DFT results

DFT-LDA gives rutile-phase TiO2 containing 1 Ga and 1 Sb in place of Ti atoms per 16 formula units (minimum-energy configuration among those tried, full stress relaxation, space group 42, ideal-rutile a ≤ b, no domain walls, at 0 K, fixed strain) (remark: the same calculation in r2SCAN+rVV10 missed its lab check; the cell is polar, so this may be a frozen ferroelectric's response; undoped rutile TiO2 comes out much too soft) a permittivity between fields of ±1 MV/cm (along b) of 143, a polarization induced by 1 MV/cm (along b) of 12.56 μC/cm² and an energy density stored at 1 MV/cm (along b) of 5.70 J/cm³.
optB88-vdW//rev-vdW-DF2 predicts that H2* splitting into 2 H* on Ir(211) precovered with 2.2 MeCp per nm² (periodic surface cell of 1.82 square nanometres) (remark: the same calculation in rev-vdW-DF2 missed its lab check on clean surfaces' barriers; the barrier may be too high, as the path starts above the reactants' lowest state; the saddle is mainly another motion than the bond's breaking; the clean surface's value is doubtful; the clean surface's cell may differ in width) has an energy of the transition state less that on the clean surface, both relative to the gas of 0.22 eV.
LAK with a full core hole on r2SCAN geometries gives an O atom (neighbours Ga at 1.88 Å (which has 4 O), Ga at 2.00 Å (5 O), In at 2.18 Å (5 O), In at 2.28 Å (5 O); 2.24 Å from the defect) at an O vacancy (charge 0; the missing O was bonded to 3 In; nearest metals In at 1.7 Å, In at 2.1 Å, In at 2.4 Å, Ga at 2.9 Å and Ga at 3.5 Å) in amorphous InGaZnO4 generated with a cooling rate of 3 K/ps (1 eV line broadening, absolute energy scale set by the measured peak of ZnO) (remark: such values missed their lab check; a learned potential made the glass) an onset of the O K-edge absorption (where the cross-section reaches 0.25 Mb) of 531.94 eV, a centroid of the O K-edge absorption (over 528 to 548 eV) of 538.60 eV, a peak energy of the O K-edge absorption (1st of 4 peaks) of 534.2 eV, a peak energy of the O K-edge absorption (2nd of 4 peaks) of 536.6 eV, a peak energy of the O K-edge absorption (3rd of 4 peaks) of 538.3 eV and a peak energy of the O K-edge absorption (4th of 4 peaks) of 542.0 eV.
ωB97M-V/SMD//B3LYP-D4 predicts that the aqueous cleavage of the Ge-O bond of Ge(OH)-OGeOH (a cluster model of GeO) by acid hydrolysis with H3O⁺ (3 further explicit waters, etchant at 1 mol/L, associative path) (remark: this method missed its lab check) has a Gibbs energy of the product complex relative to the separated reactants (25 °C) of -5.2 kJ/mol.
DD-r2SCAN gives the Ba-Ta pair (Ba_Hf–Ta_Hf) in monoclinic hafnia (P21/c, no. 14) (lowest formation energy configuration for each q) (remark: the spin is unsure; the pair may not be bound; not checked against measurements) a transition level above valence band (-2/-3) of 6.12 eV, a pressure coefficient of the transition level's height above the valence band (-2/-3) of 28 meV/GPa and a pressure coefficient of the transition level's depth below the conduction band (-2/-3) of -20 meV/GPa.
r2SCAN+rVV10 predicts that ZB AlN containing 4.17% lithium and 4.17% tantalum (cation basis) (zero external stress, random alloy modelled by one Al44Li2Ta2N48 SQS) has a volume per cation site of 21.20 Å³.
r2SCAN+rVV10 gives a single Pd adatom on Zr(0001) (remark: this method missed its lab check on metal adatoms; the slab's magnetism may be an artefact) an adsorption energy from the free atom (negative if bound) of -5.220 eV.
r2SCAN+rVV10 + transition-state theory with a kT/h prefactor gives an intact Si–Si bond near the interface between SiO2 and relaxed Si0.5Ge0.5(001) (0.7 Å into the Si0.5Ge0.5 from interface 2, total charge 0, reaction: Si-Si + HF → Si-F + H-Si) (remark: one path at one site in one model; not checked against measurements) a log10 of the zero-point-corrected forward rate per second (at 125 °C) of -4.0, a log10 of the zero-point-corrected forward rate per second (at 400 °C) of 3.2, a log10 of the zero-point-corrected reverse rate per second (at 125 °C) of -7.6 and a log10 of the zero-point-corrected reverse rate per second (at 400 °C) of 1.0.